compound	symmetry	functional	result
Hf5PtS24Sn6	P-31m, No. 162	rev-vdW-DF2	density 5.25 g/cm³; energy above competing phases 47 meV/atom
Al3Ir2 (110)	I4/mmm, No. 139	r2SCAN	work function 4.8 eV
CaCu4P2	P4_2/mnm, No. 136	r2SCAN	magnetic moment 0.0 μB/atom
As2CaCu4	R-3m, No. 166	r2SCAN	calculated band gap 0.0 eV